DFT results

Compound	Case	Theory	Remark	Result
OH-terminated amorphous SiO2 (4.1 OH nm⁻²)	C atom (in C5H9N2, which has no bond to the surface; bonded to H, C and N; one of 2 alike) of reacted 1,3-dimethylimidazol-2-ylidene (turned into C5H9N2 (with H from the slab, with no bond to the surface)), surface coverage 0.69 nm⁻²	r2SCAN+rVV10	one small patch, and a learned potential made the glass; the surface is metastable, as it has a lower form; other products may be lower	bond length C-H 1.08 Å; bond length C-C 1.36 Å; bond length C-N 1.38 Å; height above the adsorbate-free surface's top heavy atom -0.2 Å
Ru(0001) slab with an ordered (2×2) overlayer of O adatoms in threefold hcp positions (¼ monolayer)	C atom (in C3H9AlN; bonded to 3 H and N; one of 3 alike) of reacted AlH3(NMe3) (split into C3H11AlN (on O and Ru) and H (on Ru)), surface coverage 0.99 nm⁻²	r2SCAN+rVV10	other products may be lower	bond length C-H 1.09 Å; bond length C-N 1.48 Å; height above the adsorbate-free surface's top heavy atom 3.3 Å
bare monoclinic HfO2(-111)	C atom (bonded to 3 H and C; one of 2 alike) of intact adsorbed Ru(EtCp)2, coverage 0.76 per nm²	r2SCAN+rVV10	-	bond length C-H 1.09 Å; bond length C-C 1.52 Å; height above the adsorbate-free surface's top heavy atom 3.4 Å
hydroxylated alpha-phase Al2O3 (0001) with 15.3 × 10¹⁴ bridging OH groups per cm²	C atom (in CH3O3S; bonded to 3 H and S) of the adsorbed product of the step OH* + MeSO3H → O3SMe* + H2O, surface coverage 0.73 nm⁻²	r2SCAN+rVV10	the product may have lower forms	bond length C-H 1.09 Å; bond length C-S 1.76 Å; height above the adsorbate-free surface's top heavy atom 2.5 Å